Computed values

r²SCAN+rVV10 with HSE06 band edges run on I4/mmm In(101)/P6₃/mmc BaNiO₃(101̄0) contact (remark: this method failed a lab check: a barrier's change between two metals on one substrate) finished: electron barrier = 0.55 eV, hole barrier = 2.65 eV
r²SCAN with HSE06 band edges run on TiS on Ge(001) (remark: this method failed its lab check) finished: electron barrier = 0.62 eV, hole barrier = 0.03 eV
r²SCAN+rVV10 with HSE06 band edges run on I4₁/a SrMoO₄(101)/P2₁/m HfS₃(001) heterointerface finished: valence offset (film less substrate) = -0.35 eV, conduction offset (film less substrate) = 2.89 eV
r²SCAN+rVV10 run on P-62m TaN(10-11) on P21/m ZrSe3(001) (remark: this method failed a lab check: work of separation) finished: work of separation = 1.20 J/m²
a dielectric-dependent hybrid + spin-orbit coupling run on KTa0.25Sb0.75O3/Sr0.5Pb0.5Zr0.5Hf0.5O3 on BaSn0.25Ti0.75O3(001) finished: hole barrier from the first layer into the second = -1.485 eV, theoretical first layer's gap = 2.701 eV, theoretical second layer's gap = 4.173 eV
r²SCAN+rVV10 run on R3̄m PtCoO₂(0001) deposited on Pnma GdGaO₃(001) (remark: this method failed a lab check: work of separation) finished: work of separation = 3.34 J/m²
r²SCAN+rVV10 run on P42/nmc HfO2(001) on P-421m BaS3(001) finished: work of separation = 0.56 J/m², shortest distance across = 2.50 Å, interface dipole = 0.43 eV
r²SCAN with HSE06 band edges run on Er₅Si₃ on a c-BN(110) substrate (remark: this method failed its lab check; 4f levels left out) finished: electron barrier = 2.71 eV, hole barrier = 3.07 eV
r²SCAN+rVV10 run on Fm-3m Yb(110) on C2/m Pt3Si(10-1) finished: work of separation = 3.96 J/m², shortest distance across = 2.70 Å, contact potential = -2.44 eV
r2SCAN meta-GGA run on gallium occupying the germanium site at the interface of GeO₂ grown on (001)-oriented germanium, impurity sheet density 0.78×10¹⁴ cm⁻² (remark: includes band bending; an idealized interface; this method failed its lab check) finished: potential step from the dopant (rise of GeO2's bands against Ge's) = 0.38 eV
r²SCAN with HSE06 band edges run on Pt₂Ga₃ on an AlN(0001) substrate (remark: this method failed its lab check) finished: electron barrier = 2.91 eV, hole barrier = 2.70 eV
r²SCAN+rVV10 run on Pmmn Cu₃Sn(100) deposited on R3̄c Fe₂O₃(011̄2) finished: shortest distance across = 1.97 Å, interface dipole = -0.04 eV
r²SCAN+rVV10 run on Al₃Sc(111)/β-silicon nitride-structured Si₃N₄(101̄0) stack finished: spacing = 1.90 Å
r²SCAN with HSE06 band edges run on Au3Zn on ZnO(0001) (remark: this method failed its lab check) finished: electron barrier = -0.21 eV, hole barrier = 2.71 eV
r2SCAN meta-GGA run on PtCoO2 on 4H-SiC(0001) finished: interface energy = -4.47 J/m²
r2SCAN meta-GGA run on MgCu₂ on a diamond(100) substrate finished: interface energy = 3.67 J/m²
r²SCAN+rVV10 with HSE06 band edges run on I4̄ Zr₃Te(100)/P4/nmm AgLaOS(001) contact (remark: this method failed a lab check: a barrier's change between two metals on one substrate) finished: electron barrier = 0.36 eV, hole barrier = 2.03 eV
r²SCAN+rVV10 with HSE06 band edges run on Cmcm ScSi(001)/Pnma YAlO₃(001) contact (remark: this method failed a lab check: a barrier's change between two metals on one substrate) finished: electron barrier = 2.86 eV, hole barrier = 4.49 eV
r²SCAN+rVV10 with dielectric-dependent hybrid r²SCAN band edges run on F-43m SiGe(110) on F-43m CuCl(110) (remark: this method missed its lab check) finished: valence offset (film less substrate) = 1.60 eV, conduction offset (film less substrate) = -0.43 eV
r²SCAN+rVV10 with HSE06 band edges run on monolayer PbI2 on Rh(100) (remark: the sheet didn't stay whole; this method failed a lab check: a barrier's change between two contacts, against spectra) finished: hole barrier = 1.294 eV
a dielectric-dependent hybrid + spin-orbit coupling run on AgTaO₃/KNbO₃ on KNbO₃(001) (remark: this method failed a lab check: barrier for electrons) finished: electron barrier from the first layer into the second = -0.818 eV
r²SCAN+rVV10 run on P3̄1m Ta₂N(101̄0) deposited on Pca2₁ HfO₂(100) finished: shortest distance across = 2.08 Å, interface dipole = -0.33 eV
r²SCAN+rVV10 run on F4̄3m BP(110)/F4̄3m SiC(110) heterointerface (remark: this method missed its lab check) finished: conduction offset (film less substrate) = 1.19 eV
HSE06 + spin-orbit coupling run on Si₀.₃₁₂₅Ge₀.₆₈₇₅/Ge on Si(001) finished: electron barrier from the first layer into the second = 0.145 eV, hole barrier from the first layer into the second = -0.341 eV, theoretical first layer's gap = 0.651 eV, theoretical second layer's gap = 0.455 eV
r²SCAN+rVV10 with HSE06 band edges run on Pt(111)/Sb₂O₃(100) stack finished: electron barrier = 1.72 eV
r²SCAN+rVV10 with HSE06 band edges run on Fm-3m SrCl2(110) on Fddd SrN6(011) finished: valence offset (film less substrate) = -0.94 eV, conduction offset (film less substrate) = 0.79 eV
r²SCAN+rVV10 with HSE06 band edges run on P6₃mc CdSe(101̄0)/I4̄2d AgInSe₂(101) heterointerface finished: valence offset (film less substrate) = -0.34 eV, conduction offset (film less substrate) = 0.23 eV
dielectric-dependent PBE0 run on a-Si₀.₆Zr₀.₄O₁.₄₅N₀.₃₆ gate dielectric on GaN (remark: a learned potential made the glass) finished: theoretical insulator gap = 5.886 eV
r²SCAN+rVV10 run on Pt(001)/MgTiO₃(101̄4) stack (remark: this method failed a lab check: a work of adhesion's change between two substrates) finished: work of separation = 1.12 J/m², work of adhesion (at most twice the metal's surface energy) = 1.12 J/m², contact angle = 124 degrees
r2SCAN meta-GGA run on amorphous SiO2/largely crystalline HfO2 with an oxide layer of 50% Li and 50% P (remark: a learned potential made the glass) finished: threshold shift = -0.717 V, added thickness = 2.427 Å, energy per cation from its crystalline oxide = -0.972 eV
r²SCAN+rVV10 with HSE06 band edges run on P4̄m2 CdZnTe₂(112) [zincblende (110)]/Ia3̄ Gd₂O₃(110) heterointerface (remark: 4f levels left out) finished: valence offset (film less substrate) = 2.16 eV, conduction offset (film less substrate) = -1.70 eV
r²SCAN+rVV10 with HSE06 band edges run on Pmmn Cu₃Al(001)/R3̄m B(101̄1) contact (remark: this method failed a lab check: a barrier's change between two metals on one substrate) finished: electron barrier = 1.39 eV, hole barrier = 0.67 eV